First-principles data

- reaction Ru(Me-amd)2(CO)* → Ru(Me-amd)(CO)* + Me-amd* on Ru/Si-terminated CsCl-type RuSi(110), Me-amd: N,N'-dimethylacetamidinate: harmonic transition-state theory on rev-vdW-DF2 (remark: this method missed its lab check on barriers) log10 of the forward rate constant in s⁻¹ (200 °C) 6.6, log10 of the forward rate constant in s⁻¹ (300 °C) 7.8, log10 of the forward rate constant in s⁻¹ (400 °C) 8.6, log10 of the backward rate constant in s⁻¹ (300 °C, per site at unit coverages) 4.2
- formation of Al(CH3CH(CH2)CH3)2* and F* from Al(CH3CH(CH2)CH3)2F* on the Al3Ta(110) slab terminated by Al atoms: harmonic transition-state theory on RPBE//rev-vdW-DF2 log10 of the forward rate constant in s⁻¹ (200 °C) 7.2, log10 of the forward rate constant in s⁻¹ (300 °C) 8.3, log10 of the forward rate constant in s⁻¹ (400 °C) 9.1, log10 of the backward rate constant in s⁻¹ (300 °C, per site at unit coverages) 12.8, log10 of the reaction probability per collision from the gas (300 °C) -7.0
- reaction MoO(acac)2(OH)* + H* → MoO(acac)2* + H2O* on Mo(321), acac: acetylacetonate: harmonic transition-state theory on rev-vdW-DF2 (remark: this method missed its lab check on barriers; a lower path, on which other bonds change too, may exist; only an estimate, as no saddle converged) log10 of the forward rate constant in s⁻¹ (200 °C, per site at unit coverages) -16.6, log10 of the forward rate constant in s⁻¹ (300 °C, per site at unit coverages) -11.2, log10 of the forward rate constant in s⁻¹ (400 °C, per site at unit coverages) -7.4, log10 of the backward rate constant in s⁻¹ (300 °C, per site at unit coverages) -3.0
- surface reaction AlI(ads) + H(ads) → Al(ads) + HI(ads) on Cu(111): harmonic transition-state theory on RPBE//rev-vdW-DF2 (remark: no saddle, and the path may rise further) log10 of the forward rate constant in s⁻¹ (200 °C, per site at unit coverages) -8.1, log10 of the forward rate constant in s⁻¹ (300 °C, per site at unit coverages) -4.0, log10 of the forward rate constant in s⁻¹ (400 °C, per site at unit coverages) -1.1
- formation of SiHBr* and an adsorbed hydrogen atom from SiH2Br* on silicon-terminated C49-type TiSi2(021) (Miller indices for a < c < b): harmonic transition-state theory on rev-vdW-DF2 (remark: this method missed its lab check on barriers; the barrier may be too low, as DFT didn't follow the whole path) log10 of the forward rate constant in s⁻¹ (200 °C) 8.3, log10 of the forward rate constant in s⁻¹ (300 °C) 9.2, log10 of the forward rate constant in s⁻¹ (400 °C) 9.8, log10 of the backward rate constant in s⁻¹ (300 °C, per site at unit coverages) 7.2
- the reaction CHC(O)O* + O* → CC(O)O* + OH* on Ir(211): harmonic transition-state theory on r2SCAN+rVV10//rev-vdW-DF2 (remark: the same calculation in rev-vdW-DF2 missed its lab check on barriers) log10 of the forward rate constant in s⁻¹ (200 °C, per site at unit coverages) -4.3, log10 of the forward rate constant in s⁻¹ (300 °C, per site at unit coverages) -1.3, log10 of the forward rate constant in s⁻¹ (400 °C, per site at unit coverages) 0.8, log10 of the backward rate constant in s⁻¹ (300 °C, per site at unit coverages) -3.8
- Al(C2H5)3* + RhCl3* -> Al(C2H5)3Cl* + RhCl2* on Al/Rh-terminated RhAl (110): harmonic transition-state theory on r2SCAN+rVV10//rev-vdW-DF2 (remark: the same calculation in rev-vdW-DF2 missed its lab check on barriers; only an estimate, as no saddle converged) log10 of the forward rate constant in s⁻¹ (200 °C, per site at unit coverages) 4.5, log10 of the forward rate constant in s⁻¹ (300 °C, per site at unit coverages) 5.6, log10 of the forward rate constant in s⁻¹ (400 °C, per site at unit coverages) 6.4, log10 of the backward rate constant in s⁻¹ (300 °C, per site at unit coverages) 3.8
- reaction RuCp2* → Ru(cyclo[CCHCHCHCH])(Cp)* + H* on Ru(0001) precovered with 1.3 (Cp) per nm², 1.59 nm² cell: harmonic transition-state theory on rev-vdW-DF2 (remark: this method missed its lab check on clean surfaces' barriers; may be too fast, as any rise to the separated fragments isn't counted) log10 of the forward rate constant in s⁻¹ (200 °C) 13.0, log10 of the forward rate constant in s⁻¹ (300 °C) 13.1, log10 of the forward rate constant in s⁻¹ (400 °C) 13.1
- reaction Rh(hfac)* → Rh(CF3C(O)CC(CF3)O)* + H* on Rh(111), hfac: hexafluoroacetylacetonate: harmonic transition-state theory on optB88-vdW//rev-vdW-DF2 (remark: the same calculation in rev-vdW-DF2 missed its lab check on barriers) log10 of the forward rate constant in s⁻¹ (200 °C) 2.5, log10 of the forward rate constant in s⁻¹ (300 °C) 4.3, log10 of the forward rate constant in s⁻¹ (400 °C) 5.7, log10 of the backward rate constant in s⁻¹ (300 °C, per site at unit coverages) 4.1
- dissociation step C2(a) → 2 C(a) on NiSi2(111) with an outermost Si layer: harmonic transition-state theory on r2SCAN+rVV10//rev-vdW-DF2 (remark: the same calculation in rev-vdW-DF2 missed its lab check on barriers; the surface itself rearranges; a much lower path may exist) log10 of the forward rate constant in s⁻¹ (200 °C) -22.6, log10 of the forward rate constant in s⁻¹ (300 °C) -16.4, log10 of the forward rate constant in s⁻¹ (400 °C) -12.1, log10 of the backward rate constant in s⁻¹ (300 °C, per site at unit coverages) 5.5
- reaction Al(acac)(CH3)* → Al(acac)* + CH3* on Al-terminated θ-CuAl2(001), acac: acetylacetonate: harmonic transition-state theory on rev-vdW-DF2 (remark: this method missed its lab check on barriers) log10 of the forward rate constant in s⁻¹ (200 °C) -1.1, log10 of the forward rate constant in s⁻¹ (300 °C) 1.5, log10 of the forward rate constant in s⁻¹ (400 °C) 3.4
- MoO2I2(ads) → MoOI2(ads) + O(ads) on Si-terminated Mo5Si3(110): harmonic transition-state theory on optB88-vdW//rev-vdW-DF2 (remark: the same calculation in rev-vdW-DF2 missed its lab check on barriers; it probably has a faster way to split) log10 of the forward rate constant in s⁻¹ (200 °C) 8.3, log10 of the forward rate constant in s⁻¹ (300 °C) 9.0, log10 of the forward rate constant in s⁻¹ (400 °C) 9.5, log10 of the backward rate constant in s⁻¹ (300 °C, per site at unit coverages) 0.8, log10 of the reaction probability per collision from the gas (300 °C) 0.0
- MoO(H2O)N_ads → MoON_ads + H2O_ads on Mo2N(001) (β phase, Mo/N surface termination): harmonic transition-state theory on rev-vdW-DF2 (remark: this method missed its lab check on barriers) log10 of the forward rate constant in s⁻¹ (200 °C) 7.0, log10 of the forward rate constant in s⁻¹ (300 °C) 8.1, log10 of the forward rate constant in s⁻¹ (400 °C) 8.8, log10 of the backward rate constant in s⁻¹ (300 °C, per site at unit coverages) 9.7
- decomposition of surface-bound CH3I to surface-bound CH3 and iodine adatom on Co(0001): harmonic transition-state theory on RPBE//rev-vdW-DF2 log10 of the forward rate constant in s⁻¹ (200 °C) 10.7, log10 of the forward rate constant in s⁻¹ (300 °C) 11.3, log10 of the forward rate constant in s⁻¹ (400 °C) 11.7, log10 of the backward rate constant in s⁻¹ (300 °C, per site at unit coverages) 0.5, log10 of the reaction probability per collision from the gas (300 °C) -2.6
- surface reaction HCN* → CN* + H* on the Si-terminated IrSi(011) surface (axes b < a < c): harmonic transition-state theory on optB88-vdW//rev-vdW-DF2 (remark: the same calculation in rev-vdW-DF2 missed its lab check on barriers) log10 of the forward rate constant in s⁻¹ (200 °C) 3.6, log10 of the forward rate constant in s⁻¹ (300 °C) 5.3, log10 of the forward rate constant in s⁻¹ (400 °C) 6.5, log10 of the backward rate constant in s⁻¹ (300 °C, per site at unit coverages) 4.5, log10 of the reaction probability per collision from the gas (300 °C) -2.0
- the reaction CoCp(CO)2* → Co(cyclo[CCHCHCHCH])(CO)2* + H* on Si-terminated CoSi2(111) precovered with 16.1 Si per nm², 1.49 nm² cell: harmonic transition-state theory on optB88-vdW//rev-vdW-DF2 (remark: the same calculation in rev-vdW-DF2 missed its lab check on clean surfaces' barriers; the barrier may be too high, as the path starts above the reactants' lowest state; the barrier may be too low, as DFT didn't follow the whole path; may be too fast, as any rise to the separated fragments isn't counted) log10 of the forward rate constant in s⁻¹ (200 °C) 5.6, log10 of the forward rate constant in s⁻¹ (300 °C) 7.0, log10 of the forward rate constant in s⁻¹ (400 °C) 8.0, log10 of the reaction probability per collision from the gas (300 °C) -3.0
- fragmentation of surface-bound MoO(OH)Br2 into surface-bound MoOBr2 and OH on the silicon-terminated (10-11) face of MoSi2 in its hexagonal form: harmonic transition-state theory on r2SCAN+rVV10//rev-vdW-DF2 (remark: the same calculation in rev-vdW-DF2 missed its lab check on barriers) log10 of the forward rate constant in s⁻¹ (200 °C) 7.2, log10 of the forward rate constant in s⁻¹ (300 °C) 8.2, log10 of the forward rate constant in s⁻¹ (400 °C) 8.9, log10 of the backward rate constant in s⁻¹ (300 °C, per site at unit coverages) 0.7
- formation of AlCl* and CH3CH(CH2)CH3* from Al(CH3CH(CH2)CH3)Cl* on the Al-terminated (110) facet of γ-phase TiAl: harmonic transition-state theory on RPBE//rev-vdW-DF2 log10 of the forward rate constant in s⁻¹ (200 °C) 7.8, log10 of the forward rate constant in s⁻¹ (300 °C) 8.6, log10 of the forward rate constant in s⁻¹ (400 °C) 9.1, log10 of the backward rate constant in s⁻¹ (300 °C, per site at unit coverages) 10.1
- reaction Ir(EtCp)(cod)* → Ir(cod)* + (EtCp)* on Al/Ir-terminated IrAl(110), cod: 1,5-cyclooctadiene: harmonic transition-state theory on optB88-vdW//rev-vdW-DF2 (remark: the same calculation in rev-vdW-DF2 missed its lab check on barriers; the saddle is mainly another motion than the bond's breaking) log10 of the forward rate constant in s⁻¹ (200 °C) -0.8, log10 of the forward rate constant in s⁻¹ (300 °C) 1.6, log10 of the forward rate constant in s⁻¹ (400 °C) 3.2, log10 of the backward rate constant in s⁻¹ (300 °C, per site at unit coverages) -15.2, log10 of the reaction probability per collision from the gas (300 °C) -6.6